First-principles data

trigonal B$_{8}$Ba$_{23}$HgO$_{24}$Sb$_{8}$ [P3m1, no. 156] / a fit to the RPA's screening (on r²SCAN's bands) / range-separation parameter of the model dielectric function 1.20 Å⁻¹
cubic spinel zinc orthogermanate / DFT (r2SCAN) / mass per unit volume 6.15 g/cm³ / energy relative to competing phases 44 meV atom⁻¹ / cohesive energy per atom 4.31 eV atom⁻¹ [measured: Zn2GeO4 (hexagonal, R-3): density = 4.82 g/cm³]
tetragonal Ca$_{3}$Mg$_{8}$Rh$_{3}$Ru(211) slab [I4/mmm, no. 139] / DFT (r2SCAN) / surface formation energy 1.0 J m⁻²
orthorhombic BaH$_{4}$Zn(211) slab [Pnma, no. 62] / DFT (r2SCAN) / surface formation energy 0.4 J m⁻²
monoclinic AcSe$_{3}$Si [P2$_{1}$/c, no. 14] / hybrid DFT (HSE06) / calculated VBM–CBM gap 3.2 eV
orthorhombic GaPt$_{2}$Si(101) slab [Pmn2$_{1}$, no. 31], slab: large / the study of adsorption in BEEF-vdW (on RPBE's structures) / BEEF-vdW ensemble uncertainty in the O adsorption energy 0.19 eV / BEEF-vdW ensemble standard deviation of the CO adsorption energy 0.13 eV / BEEF-vdW error estimate for the adsorption energy of O relative to that of CO 0.27 eV
orthorhombic BPd$_{6}$ [Pmn2$_{1}$, no. 31] / DFT (r2SCAN) / shear modulus μ 50 GPa / E-modulus 137 GPa
trigonal Al$_{12}$CaO$_{27}$Si$_{4}$ [P-3, no. 147] / hybrid DFT (HSE06) / calculated VBM–CBM gap 7.6 eV
cubic Re$_{3}$Si$_{4}$Te$_{3}$(211) slab [Im-3m, no. 229] / r²SCAN+rVV10 / surface formation energy 1.2 J m⁻²
rhombohedral diarsenic triselenide [R3, no. 146] / r²SCAN+rVV10 / bulk modulus 16 GPa [measured: As2Se3 (amorphous): bulk modulus = 14 GPa]
rhombohedral Al$_{4}$AsInSb$_{4}$ [R3m, no. 160] / hybrid DFT (HSE06) / calculated lowest direct bandgap 1.14 eV
monoclinic P$_{3}$RbSi$_{2}$ [C2/c, no. 15] / hybrid DFT (HSE06) / calculated lowest direct bandgap 1.75 eV